DFT results

Calculations on orthorhombic K2SnCl4 in Cmmm with r2SCAN+rVV10 yield an electric field gradient V_zz at K of -0.88 ×10²¹ V/m², a K quadrupolar asymmetry parameter η_Q of 0.40, a size of the K NMR quadrupolar coupling C_Q of 1.28 MHz, a highest K NQR frequency of 0.656 MHz, an electric field gradient V_zz at Sn of 3.07 ×10²¹ V/m² and a Sn quadrupolar asymmetry parameter η_Q of 0.56.
Calculations on hexagonal YZn3N3 in P6_3/mmc with DFT (r2SCAN) yield an electric field gradient V_zz at Y of 0.80 ×10²¹ V/m² and an Y quadrupolar asymmetry parameter η_Q of 0.00.